DFT results

MgCdTe2 (Pmc21), self-trapped electron by r2SCAN+rVV10 (remark: no self-trapped carrier was found) => trapping energy 0.00 eV
CsTmZnTe3 (Cmcm, orthorhombic), self-trapped hole (STH) by r2SCAN+rVV10 (remark: no self-trapped carrier was found) => trapping energy 0.00 eV
Ba3Sc(CO3)F7 (Cmcm, orthorhombic), electron self-trapping by DFT-r2SCAN => trapping energy 1.53 eV, Ec − Et 3.27 eV, strain energy of the distorted lattice 1.74 eV
RbSbS2 (P-1), self-trapped hole by r2SCAN+rVV10 => trapping energy 0.34 eV, Et − Ev 0.98 eV, strain energy of the distorted lattice 0.64 eV, hopping barrier 0.12 eV
3R-MoTe2 (R3m, rhombohedral), self-trapped hole (STH) by r2SCAN+rVV10 (remark: no self-trapped carrier was found) => trapping energy 0.00 eV
aragonite-type PrBO3, self-trapped hole (STH) by DFT-r2SCAN => trapping energy 0.58 eV, Et − Ev 1.83 eV, strain energy of the distorted lattice 1.25 eV
Cd4Te3Se (Pmm2, orthorhombic), electron self-trapping by r2SCAN+rVV10 (remark: no self-trapped carrier was found) => trapping energy 0.00 eV
scheelite-type BaWO4 (I4_1/a, tetragonal), electron self-trapping by DFT-r2SCAN => trapping energy 1.01 eV, Ec − Et 2.50 eV, strain energy of the distorted lattice 1.49 eV, hopping barrier 0.51 eV
Li4GeO4 (Cmcm, orthorhombic), self-trapped hole (STH) by DFT-r2SCAN => trapping energy 0.81 eV, Et − Ev 2.10 eV, strain energy of the distorted lattice 1.29 eV, hopping barrier 0.08 eV
MgB2C2 (Cmce, orthorhombic), electron self-trapping by DFT-r2SCAN (remark: no self-trapped carrier was found) => trapping energy 0.00 eV
Ba2ScO3F (I4mm, tetragonal), self-trapped hole (STH) by DFT-r2SCAN => trapping energy 0.35 eV, Et − Ev 1.14 eV, strain energy of the distorted lattice 0.79 eV
BaSiO3 (R-3m, rhombohedral), electron self-trapping by DFT-r2SCAN => trapping energy 1.12 eV, Ec − Et 3.51 eV, strain energy of the distorted lattice 2.39 eV, hopping barrier 0.74 eV
ScSiTe3 (P-31m, trigonal), electron self-trapping by r2SCAN+rVV10 (remark: no self-trapped carrier was found) => trapping energy 0.00 eV
Ba2Si3O8 (P2_1, monoclinic), electron self-trapping by DFT-r2SCAN (remark: no self-trapped carrier was found) => trapping energy 0.00 eV
half-Heusler TaPtGa, self-trapped hole (STH) by DFT-r2SCAN (remark: no self-trapped carrier was found) => trapping energy 0.00 eV
RbZr2(PO4)3 (R-3c, rhombohedral), electron self-trapping by DFT-r2SCAN => trapping energy 0.84 eV, Ec − Et 1.95 eV, strain energy of the distorted lattice 1.11 eV, hopping barrier 0.31 eV